First-principles data

[r²SCAN+D3(BJ)] SnPt4S7Se3 in P3m1, no. 156, Al at the Pt position (AlPt) (site 3 of 4), 1 in 12: energy of substitution = -1.45 eV
[DFT (LDA)] PtNi3Si5 in P3m1, no. 156, In at the Si position (InSi) (site 5 of 5), 1 in 20 (remark: doubtful: it includes the strain energy of another functional's geometry): energy of substitution = 1.50 eV
[DFT (LDA)] chalcopyrite MgSiAs2 in I-42d, Sb substituting for Mg, 1 in 16 (remark: doubtful: it includes the strain energy of another functional's geometry): energy of substitution = 2.92 eV
[DFT-HSE06] InAl2As3 in P1, no. 1, C at the As position (CAs) (site 6 of 6), 1 in 12 (remark: doubtful: it includes the strain energy of another functional's geometry): energy of substitution = 3.28 eV
[DFT-r2SCAN] L12 Pt3Ag in Pm-3m, no. 221, Fe at the Pt position (FePt), 1 in 24: energy of substitution = -0.36 eV
[DFT-PBEsol] MgAl2Se4 in I-4, As substituting for Se, 1 in 20: energy of substitution = 2.21 eV
[DFT-HSE06] Sr2MgAg in Fm-3m, no. 225, La at the Sr position (LaSr), 1 in 16 (remark: doubtful: it includes the strain energy of another functional's geometry): energy of substitution = -0.24 eV
[r²SCAN+D3(BJ)-ATM] TaAt4 in C2/m, no. 12, I at the At position (IAt) (site 3 of 3), 1 in 24: energy of substitution = -0.31 eV
[DFT-HSE06] Pd4Ag5 in I4/mmm, no. 139, Mg at the Ag position (MgAg) (next to 6 Ag and 6 Pd), 1 in 15 (remark: doubtful): energy of substitution = -1.68 eV
[SOGGA] V2MoMn in P4/mmm, no. 123, Cu at the Mn position (Cu_{Mn}), 1 in 8 (remark: doubtful: it includes the strain energy of another functional's geometry): energy of substitution = 1.17 eV
[DFT-PBEsol] Ca2RhPdN in P4/mmm, O substituting for N, 1 in 6: energy of substitution = -2.27 eV
[r²SCAN+rVV10] VPt3S8 in P-3m1, no. 164, Bi at the Pt position (Bi_{Pt}) (site 1 of 2), 1 in 9 (remark: doubtful: it includes the strain energy of another functional's geometry): energy of substitution = 1.57 eV